First-principles data

RhAuSn2 [P-3m1], (11-20) surface, 10.4 Å film by r2SCAN meta-GGA => specific surface energy 1.0 J m⁻²
(100) Ti2RuB2 surface [P4/mbm, no. 127], 11.6 Å film by HISS (remark: doubtful: it includes the strain energy of another functional's geometry) => specific surface energy 4.2 J m⁻²
(11-20) Hf4Sb2AsP surface [P-3m1, no. 164], 9.5 Å film by r2SCAN+D3(BJ)-ATM (remark: doubtful: it includes the strain energy of another functional's geometry) => specific surface energy 1.8 J m⁻²
(100) MnFeSi2 surface [P21, no. 4], 4.4 Å film by DFT (PBEsol) => specific surface energy 2.5 J m⁻²
Rh2ZnB [Cmcm], (110) surface, 13.9 Å film by HISS (remark: doubtful: it includes the strain energy of another functional's geometry) => specific surface energy 2.1 J m⁻²
(10-10) TiPdAl surface [P63/mmc, no. 194], 7.7 Å film by EAM (force field) => specific surface energy 1.3 J m⁻²
(110) Cs2RuCl6 surface [Fm-3m, no. 225], 7.2 Å film by r2SCAN+D3(BJ) (remark: doubtful: it includes the strain energy of another functional's geometry) => specific surface energy 0.2 J m⁻²
(001) ScRhAs surface [Pnma, no. 62], 15.0 Å film by DFT (PBEsol) => specific surface energy 1.9 J m⁻²
Ta3WMo [C2/m], (100) surface, 13.1 Å film by DFT (PBEsol) => specific surface energy 3.3 J m⁻²
Pd5Au4Ag2 [P-1], (010) surface, 4.8 Å film by PET-MAD-S 1.6 (machine-learned potential) => specific surface energy 1.3 J m⁻²
(100) YbGa2Al2 surface [I4/mmm, no. 139], 6.2 Å film by TM (remark: doubtful: the cell isn't fully relaxed) => specific surface energy 1.2 J m⁻²
(100) Ti5ZnGa2 surface [I4/mmm, no. 139], 9.9 Å film by HISS (remark: doubtful: it includes the strain energy of another functional's geometry) => specific surface energy 1.9 J m⁻²